Simulation summary

Calculations on CrFe₅Al₂ (space group I4/mmm) (uniaxial [001] strain of +1.2%) with PET-OMat-S (machine-learned potential) yield a mean atomic volume of 11 Å^3/atom.